First-principles data

According to HSEsol, Ca2In3GaTe8 (#6) (remark: without LO-TO splitting) has a highest zone-center phonon of 225 cm⁻¹. According to DFT-r2SCAN, Mg3CdTeS3 (#160) (under uniaxial strain of +1% in the [11-20] direction, other dimensions fixed) (remark: without LO-TO splitting) has a highest zone-center phonon of 315 cm⁻¹. According to DFT-PBEsol, V2Al (#139) (remark: without LO-TO splitting) has a highest zone-center phonon of 354 cm⁻¹. At the r²SCAN+rVV10 level, Sn3S2I2 (#12) (remark: without LO-TO splitting) shows a highest zone-center phonon of 242 cm⁻¹. According to WC, LiYTe2 (#141) (remark: without LO-TO splitting) has a highest zone-center phonon of 193 cm⁻¹. According to DFT-HSE06, TiTa2Si2C5 (#156) (remark: without LO-TO splitting) has a highest zone-center phonon of 818 cm⁻¹. At the DFT-PBEsol level, HfMnRuRh (F-43m) (remark: without LO-TO splitting) shows a highest zone-center phonon of 201 cm⁻¹. At the MACE-MPA-0 (machine-learned potential) level, RhPt5 (#65) (remark: without LO-TO splitting) shows a highest zone-center phonon of 189 cm⁻¹. According to PET-OMAD-S (machine-learned potential), MgCd2BeSSe3 (#6) (remark: without LO-TO splitting) has a highest zone-center phonon of 439 cm⁻¹. At the PET-OMat-S (machine-learned potential) level, CaScLi2Ga2 (#164) ((0001)-plane biaxial strain: +3%) (remark: without LO-TO splitting) shows a highest zone-center phonon of 348 cm⁻¹. At the PET-OMat-S (machine-learned potential) level, CoWF6 (#148) (remark: without LO-TO splitting) shows a highest zone-center phonon of 604 cm⁻¹. At the DFT-r2SCAN level, orthorhombic Cu2GeSe3 (remark: without LO-TO splitting) shows a highest zone-center phonon of 270 cm⁻¹. At the DFT (LDA) level, Ga2At3 (#141) ((110)-plane biaxial strain: -1.5%) (remark: without LO-TO splitting) shows a highest zone-center phonon of 130 cm⁻¹. According to rVV10, Pt3TeS5 (Cm) (+1.5% uniaxial strain along [010]) (remark: without LO-TO splitting) has a highest zone-center phonon of 327 cm⁻¹. At the r²SCAN+D3(BJ) level, 1T-VTe2 (P-3m1) (+4.5% shear strain between [1-100] and [11-20]) (remark: without LO-TO splitting) shows a highest zone-center phonon of 267 cm⁻¹. According to PET-OMat-S (machine-learned potential), Cu10SnGe (C2/m) (at 3 GPa) (remark: without LO-TO splitting) has a highest zone-center phonon of 241 cm⁻¹.